Computed values

We ran PET-OMat-S (machine-learned potential) on ZnSiCl6 [R-3] and found that its volume is 22 Å^3/atom.